{"formula": "N2 Ti3 Zr1(010) surface", "sg": "Amm2", "case": "10.4 Å thick film", "xc": "PBEsol", "work function [eV]": 3.6}
{"formula": "Bi1 Ga1 Pt2 Zr2(110) surface", "sg": "I-42d", "case": "4.5 Å thick film", "xc": "MS0", "work function [eV]": 3.8}
{"formula": "In2 Sb1 Te1(110) surface", "sg": "P4/mmm", "case": "6.1 Å thick film", "xc": "r2SCAN", "remark": "doubtful", "work function [eV]": 4.7}
{"formula": "LaGa3", "sg": "C2/m", "case": "(001) surface, 13.9 Å film", "xc": "r2SCAN", "work function [eV]": 3.9}
{"formula": "Rh5 Si1 Zn4(110) surface", "sg": "P4/mmm", "case": "8.3 Å thick film", "xc": "PBEsol", "work function [eV]": 4.9}
{"formula": "ytterbium dodecaboride(001) surface", "sg": "Fm-3m", "case": "11.2 Å thick film", "experimental value": "YbB12 (phase not stated): work function 4.2 eV (compact sample, effective value at 1900 K, thermionic emission)", "xc": "r2SCAN+SOC", "work function [eV]": 5.2}
{"formula": "CuAl11", "sg": "C2/m", "case": "(100) surface, 14.5 Å film", "xc": "N12", "work function [eV]": 3.9}
{"formula": "Ag5Cu", "sg": "P-3m1", "case": "(10-10) surface, 12.3 Å film", "xc": "r2SCAN", "work function [eV]": 4.2}
{"formula": "Nb1 Pd7(100) surface", "sg": "I4/mmm", "case": "5.9 Å thick film", "xc": "vdW-DF3-opt1", "work function [eV]": 5.0}
{"formula": "Hf2CuGe", "sg": "P21/m", "case": "(010) surface, 5.6 Å film", "xc": "SCAN+rVV10", "work function [eV]": 4.0}
{"formula": "Pt3 Ti1", "case": "(100) film, thickness ≈ 8 Å, Pd substituted for the outermost Pt", "xc": "PBEsol", "work function [eV]": 4.6}
{"formula": "Ir1 Np1 Sn1(10-10) surface", "sg": "P-62m", "case": "6.3 Å thick film", "xc": "optPBE-vdW", "work function [eV]": 3.4}
{"formula": "Ag4 La5 Sn1(101) surface", "sg": "P4/mmm", "case": "14.6 Å thick film", "xc": "HISS", "work function [eV]": 3.3}
{"formula": "C1 Hf2(11-20) surface", "sg": "R-3m", "case": "6.5 Å thick film", "xc": "r2SCAN", "work function [eV]": 3.3}
{"formula": "Al1 Au2 La1 Zn1", "case": "(100) film, thickness ≈ 8 Å, Ge substituted for the outermost Al", "xc": "PBEsol", "work function [eV]": 3.7}
{"formula": "Ag1 Mg4 Pt2(0001) surface", "sg": "R-3m", "case": "14.2 Å thick film", "xc": "HSE06", "work function [eV]": 3.2}
{"formula": "Ir5 Mo4 V1(101) surface", "sg": "P4/mmm", "case": "10.8 Å thick film", "xc": "HSE06", "work function [eV]": 4.3}
{"formula": "Sb1 Sc5 Te4(001) surface", "sg": "I4/m", "case": "8.7 Å thick film", "xc": "r2SCAN", "work function [eV]": 3.2}
{"formula": "Ag2SnSe3", "case": "(010) film, about 13 Å thick ({110} on the underlying cubic axes), with Te for the outermost Se", "xc": "r2SCAN", "work function [eV]": 4.7}
{"formula": "HfTa5Mo6", "sg": "Immm", "case": "(001) surface, 20.4 Å film", "xc": "r2SCAN", "work function [eV]": 4.7}
{"formula": "In2 O1 Sc4(001) surface", "sg": "I4/mmm", "case": "7.5 Å thick film", "xc": "vdW-DF", "work function [eV]": 3.1}
{"formula": "C1 In1 Zr3(110) surface", "sg": "C2/m", "case": "8.4 Å thick film", "xc": "r2SCAN", "work function [eV]": 3.4}
{"formula": "SrZnSn2", "sg": "P21/m", "case": "(010) surface, 11.3 Å film", "xc": "r2SCAN+SOC", "work function [eV]": 3.9}
{"formula": "PdZrAs2", "sg": "P4/nmm", "case": "(100) surface, 7.7 Å film", "xc": "MGGAC", "work function [eV]": 4.8}
{"formula": "Au1 C1 Zr3(110) surface", "sg": "Cmcm", "case": "6.5 Å thick film", "xc": "PBEsol", "work function [eV]": 3.2}
{"formula": "HfIn2", "case": "(001) film, about 13 Å thick", "xc": "rev-vdW-DF2", "work function [eV]": 4.1}
{"formula": "Al1 S2 Sn1(100) surface", "sg": "I4/mcm", "case": "11.7 Å thick film", "xc": "r2SCAN+SOC", "remark": "doubtful", "work function [eV]": 4.3}
{"formula": "Ga6Sn", "sg": "P4/nbm", "case": "(101) surface, 4.7 Å film", "xc": "PBEsol", "work function [eV]": 4.3}
{"formula": "ZrVSb", "sg": "I4/mmm", "case": "(001) surface, 14.3 Å film", "xc": "BLYP", "work function [eV]": 2.7}
{"formula": "Hf1 Mo1 N1(110) surface", "sg": "P4/nmm", "case": "9.0 Å thick film", "xc": "optB88-vdW", "work function [eV]": 4.0}
{"formula": "Cu1 In1 Y4(010) surface", "sg": "P21/m", "case": "7.0 Å thick film", "xc": "LDA", "work function [eV]": 2.2}
{"formula": "Ag1 In1 Zr2(110) surface", "sg": "P4/mmm", "case": "4.4 Å thick film", "xc": "HSE06", "work function [eV]": 3.9}